C14 Ru<sub>2</sub>Y | r2SCAN | magnitude of the spin polarisation P at the Fermi energy 11 %